{"compound": "monoclinic lanthanum oxyorthosilicate", "method": "r2SCAN, at 300 K with vibrations", "phonon-corrected volume V at 300 K from the r2SCAN meta-GGA [Å3/atom]": 14.79}